Calculated properties

1. SiO2(101) surface (α-cristobalite) bearing 4.9 OH/nm² as single silanols, reaction O-Ru(C5H5)* + H2O + H2O → O-Ru(OH)* + CpH + H2O (co-reactant's ligand exchange; following O-H* + RuCp2 → O-Ru(C5H5)* + CpH; the grafted Ru is bonded to one O and one OH of the surface), 1.63 nm² cell: r2SCAN+rVV10 new Ru-O bond length in the product 1.94 Å
2. hydroxylated monoclinic HfO2(-111), with 2.3 terminal OH and 2.3 bridging OH per nm², reaction O-H* + RuCp2 → O-Ru(C5H5)* + CpH (first ligand exchange), 1.31 nm² cell: r2SCAN+rVV10 (remark: the reference surface relaxed to a lower form) new Ru-O bond length in the product 1.91 Å
3. amorphous Ta2O5 with 4.7 OH per nm², reaction O-H* + Ru(acac)2(CO)2 → O-Ru(acac)(CO)2* + Hacac (Ru(acac)2(CO)2 = bis(acetylacetonato)dicarbonylruthenium), 1.27 nm² cell: r2SCAN+rVV10 (remark: one patch of a glass that a learned potential made; the slab has a lower form) newly formed Ru-O bond length in the product 2.10 Å
4. hydroxylated m-ZrO2(-111) surface (4.5 bridging OH/nm²), reaction Ru(chd)(CO)3 → Ru(chd)(CO)2* + CO (Ru(chd)(CO)3 = tricarbonyl(1,3-cyclohexadiene)ruthenium), 1.33 nm² cell: r2SCAN+rVV10 newly formed Ru-O bond length in the product 2.25 Å
5. amorphous Al2O3 surface with an OH density of 7.2 nm⁻², reaction Ru(C6H6)(chd) → Ru(C6H6)* + chd (with further changes of bonds; Ru(C6H6)(chd) = (benzene)(1,3-cyclohexadiene)ruthenium), 1.11 nm² cell: r2SCAN+rVV10 (remark: one patch of a glass that a learned potential made; other bonds change too; the slab has a lower form) newly formed Ru-O bond length in the product 2.09 Å
6. β-Si3N4(0001) with 6.0 OH and 6.0 NH per nm², reaction O-H* + Ru(acac)3 → O-Ru(acac)2* + Hacac (Ru(acac)3 = tris(acetylacetonato)ruthenium), 1.50 nm² cell: r2SCAN+rVV10 (remark: the slab has a lower form) newly formed Ru-O bond length in the product 1.95 Å
7. amorphous Si2N2O functionalized with NH2 at 1.7/nm², OH at 3.4/nm² and NH at 3.4/nm², reaction Ru(tmm)(CO)3 → Ru(tmm)(CO)2* + CO (Ru(tmm)(CO)3 = tricarbonyl(trimethylenemethane)ruthenium), 1.18 nm² cell: r2SCAN+rVV10 (remark: its edge-sharing tetrahedra may be unusually reactive; one patch of a glass that a learned potential made; the slab has a lower form) newly formed Ru-O bond length in the product 2.25 Å
8. Cu2O(100) with 5.6 bridging OH per nm² (a model of copper's native oxide), reaction O-H* + Ru(EtCp)(dmpd) → O-Ru(EtCp)* + Hdmpd (Ru(EtCp)(dmpd) = (2,4-dimethylpentadienyl)(ethylcyclopentadienyl)ruthenium), 1.43 nm² cell: r2SCAN+rVV10 newly formed Ru-O bond length in the product 1.96 Å